DFT results

Calculations on Ti4AuInN2 (P-6m2) with DFT-r2SCAN yield an a-axis length of 3.061 Å and a lattice constant c of 13.68 Å.

With DFT-r2SCAN, we obtain for Ag3Zn2Al6 (R-3m) an a-axis length of 2.893 Å and a lattice constant c of 73.05 Å.

Calculations on KGa3 (F222) with DFT-r2SCAN yield an a-axis length of 8.796 Å, a b-axis lattice constant of 8.841 Å and a lattice constant c of 14.72 Å.

With DFT-r2SCAN, we obtain for Ca3Ag3As2Sb (P31m) an a-axis length of 7.320 Å and a lattice constant c of 4.354 Å.

With DFT-r2SCAN, we obtain for a Mg atom occupying an Al lattice site (MgAl) in Zr3AlC2 MAX phase (P63/mmc) (1 of 6 replaced) an a-axis length of 3.338 Å, a lattice constant c of 20.10 Å, an avg. dopant–NN distance (12 neighbors) of 3.245 Å and a change in cell volume per atom of 1.021 %.

With HSE06+D3, we obtain for 4H-tin disulfide an a-axis length of 3.648 Å and a lattice constant c of 12.17 Å. As measured, it has a = 3.65, c = 11.8 Å (berndtite-4H).

Calculations on a Rb atom occupying a Ba lattice site (RbBa) in Ruddlesden-Popper Ba2ZrO4 (I4/mmm) (1 of 10 replaced) with DFT-r2SCAN yield an a-axis length of 4.201 Å, a lattice constant c of 13.49 Å, an avg. dopant–NN distance (9 neighbors) of 3.012 Å and a change in cell volume per atom of 0.319 %.

With DFT-r2SCAN, we obtain for Y2Ni3 (Cmce) an a-axis length of 5.082 Å, a b-axis lattice constant of 9.069 Å, a lattice constant c of 7.508 Å, a crystal density of 6.794 g/cc, an average nearest-neighbor distance of 2.581 Å and a closest atom–atom distance of 2.417 Å.

With rVV10, we obtain for Ta2WVS8 (Pmm2) an a-axis length of 3.299 Å, a b-axis lattice constant of 12.27 Å and a lattice constant c of 5.716 Å.

Calculations on a Mo atom occupying a Cr lattice site (MoCr) in CrAuSe4 (P2/m) (1 of 4 replaced) with DFT-r2SCAN yield an a-axis length of 5.118 Å, a b-axis lattice constant of 3.730 Å, a lattice constant c of 7.221 Å, an avg. dopant–NN distance (6 neighbors) of 2.610 Å and a change in cell volume per atom of 1.284 %.

With DFT-HSE06, we obtain for a Ti atom occupying a Sn lattice site (TiSn) in Sr2SnO4 (strontium orthostannate) (P42/ncm) (1 of 4 replaced) an a-axis length of 5.702 Å, a lattice constant c of 12.48 Å, an avg. dopant–NN distance (6 neighbors) of 1.968 Å and a change in cell volume per atom of -2.304 %.

With DFT-r2SCAN, we obtain for NbFeRh6 (P4/mmm) an a-axis length of 5.415 Å and a lattice constant c of 3.818 Å.

With DFT-r2SCAN, we obtain for an Ag substitutional (AgAu) in fcc gold (12.5% Ag-doped) an a-axis length of 4.120 Å, an avg. dopant–NN distance (12 neighbors) of 2.913 Å and a change in cell volume per atom of -0.279 %.

Calculations on Nb3CN2 (R32) with DFT-r2SCAN yield an a-axis length of 5.221 Å and a lattice constant c of 16.48 Å.

Calculations on Ti3Rh2In3 (P-62m) with DFT-r2SCAN yield an a-axis length of 7.276 Å and a lattice constant c of 3.070 Å.

With DFT-r2SCAN, we obtain for Na2ZnO2 (P21/c) an a-axis length of 7.700 Å, a b-axis lattice constant of 5.950 Å and a lattice constant c of 5.670 Å.

Calculations on BeCd4Te5 (Cm) with DFT-r2SCAN yield an a-axis length of 7.811 Å, a b-axis lattice constant of 22.59 Å and a lattice constant c of 4.478 Å.

With r²SCAN+D3(BJ), we obtain for a Si atom occupying a Se lattice site (SiSe) (site 1 of 2) in TaSe2 (tantalum diselenide) (Cm) (1 of 24 replaced) an a-axis length of 6.004 Å, a b-axis lattice constant of 3.472 Å, a lattice constant c of 6.717 Å, an avg. dopant–NN distance (3 neighbors) of 2.505 Å and a change in cell volume per atom of 0.905 %.

With DFT-PBEsol, we obtain for a Si atom occupying an In lattice site (SiIn) in InAl5N5As (P3m1) (1 of 4 replaced) an a-axis length of 3.156 Å, a lattice constant c of 17.57 Å, an avg. dopant–NN distance (4 neighbors) of 1.767 Å and a change in cell volume per atom of -1.283 %.

With DFT-r2SCAN, we obtain for Ta substituting for Pb in rock-salt PbSe (Fm-3m) (1 in 16) an a-axis length of 6.138 Å, an avg. dopant–NN distance (6 neighbors) of 2.732 Å and a change in cell volume per atom of -2.120 %.

With DFT-PBEsol, we obtain for Ag2HgSnS2Te2 (Fmm2) an a-axis length of 8.427 Å, a b-axis lattice constant of 8.790 Å, a lattice constant c of 12.17 Å, a crystal density of 6.296 g/cc, an average nearest-neighbor distance of 2.570 Å and a mean bond length at the S site for 4-fold coordination of 2.528 Å.

Calculations on SrRuSn3 (I4mm) with DFT-r2SCAN yield an a-axis length of 4.835 Å, a lattice constant c of 11.08 Å, a crystal density of 6.988 g/cc, an average nearest-neighbor distance of 2.760 Å and a closest atom–atom distance of 2.525 Å.

Calculations on Ca2Pt3Sn (R-3m) with DFT-r2SCAN yield an a-axis length of 5.660 Å and a lattice constant c of 12.92 Å.

Calculations on a Si atom occupying an As lattice site (SiAs) in Ga4P3As (I-42m) (1 of 4 replaced) with DFT-r2SCAN yield an a-axis length of 5.485 Å, a lattice constant c of 11.06 Å, an avg. dopant–NN distance (4 neighbors) of 2.389 Å and a change in cell volume per atom of -0.189 %.

Calculations on HfTiN2 (R3m) with DFT-r2SCAN yield an a-axis length of 3.354 Å and a lattice constant c of 16.40 Å.

Calculations on Br substituting for O (site 1 of 2) in NiB2O4 (C2/c) (3.12% Br) with DFT-r2SCAN (remark: not the ground state) yield an a-axis length of 9.414 Å, a b-axis lattice constant of 5.621 Å, a lattice constant c of 4.472 Å, an avg. dopant–NN distance (2 neighbors) of 2.010 Å and a change in cell volume per atom of 5.459 %.

Calculations on a C atom occupying a N lattice site (CN) (5-fold site) in Nb4N5 (I4/m) (1 of 20 replaced) with DFT-r2SCAN yield an a-axis length of 6.895 Å, a lattice constant c of 4.278 Å, an avg. dopant–NN distance (5 neighbors) of 2.156 Å and a change in cell volume per atom of 0.409 %.

Calculations on Bi substituting for Te in SrLaAgS2Te (Cmcm) (25% Bi) with DFT-r2SCAN yield an a-axis length of 4.172 Å, a b-axis lattice constant of 14.70 Å, a lattice constant c of 11.66 Å, an avg. dopant–NN distance (2 neighbors) of 2.770 Å and a change in cell volume per atom of 1.254 %.

With DFT-r2SCAN, we obtain for Zr5Pb3Te (P63/mcm) an a-axis length of 8.844 Å and a lattice constant c of 6.190 Å.

With DFT-r2SCAN, we obtain for a Sn atom occupying a P lattice site (SnP) in MgZnSi2P4 (I-4) (1 of 16 replaced) an a-axis length of 5.568 Å, a lattice constant c of 10.54 Å, an avg. dopant–NN distance (4 neighbors) of 2.602 Å and a change in cell volume per atom of 2.511 %.

With DFT-r2SCAN, we obtain for Ir3Pt (I4/mmm) an a-axis length of 3.861 Å and a lattice constant c of 7.754 Å.

With DFT-r2SCAN, we obtain for Y4RuIr (C2/c) an a-axis length of 8.973 Å, a b-axis lattice constant of 12.96 Å and a lattice constant c of 6.347 Å.